{"compound": "ordered Ga0.5Al1.5O3", "space_group": "R-3", "system": "R-3 order with 12% unlike pairs", "method": "r2SCAN meta-GGA", "remark": "doubtful: it includes the strain energy of another functional's geometry", "relative energy E_rel (reference: R3 ordering) [meV/atom]": 1.226}